BaPbHgO2Br2 (space group Cm), (010) surface, 8.2 Å film by HISS+SOC => electron affinity 2.1 eV
MgZn2S2Te(010) surface (space group Imm2), t_film = 10.2 Å by HSE12 => electron affinity 3.3 eV